Calculated properties

- LiS2Y [I4_1/amd, no. 141]: OFR2 energy of formation -2.01 eV per atom